{"formula": "Hf2VS2Se3Te", "sg": "Cm", "xc": "r2SCAN+D3(BJ)", "mean bond length at the Hf site for 6-fold coordination [Å]": 2.670, "mean bond length at the V site for 6-fold coordination [Å]": 2.533}
{"formula": "monoclinic Sc3HfZr2P6 (scandium hafnium zirconium phosphide)", "sg": "C2/m, #12", "xc": "r2SCAN", "mean bond length at the Hf site for 6-fold coordination [Å]": 2.629, "mean bond length at the Zr site for 6-fold coordination [Å]": 2.650}
{"formula": "monoclinic Hf2ZrS4Se2", "sg": "Cm, #8", "xc": "HSE06+D3", "mean bond length at the Hf site for 6-fold coordination [Å]": 2.575, "mean bond length at the Zr site for 6-fold coordination [Å]": 2.597}
{"formula": "Hf3SiO8", "sg": "Immm", "xc": "PBEsol", "mean bond length at the Hf site for 6-fold coordination [Å]": 2.068}